crystal & space group & functional & remark & electron effective mass [m_e] \\
\hline
SrHe2TiF6 & #225 & r2SCAN+D3(BJ) & doubtful & 5.27 \\
LuFCl2 & #15 & PBEsol & - & 0.93 \\